DFT-PBEsol predicts that Nb3Au2 in I4/mmm (+1.5% uniaxial strain along [100]) (remark: without LO-TO splitting) has a highest Γ-point phonon frequency of 247 cm^-1. BEEF-vdW gives orthorhombic Nb$_3$NiPd$_2$Ti$_6$ in Cmmm (+2.25% shear strain between [100] and [001]) a near-Fermi-level density of states (DOS, window half-width ≈ 0.4 eV) of 1.095 states/eV per atom, a strain energy per atom of 1.561 meV/atom and a stress in shear of 1.381 GPa.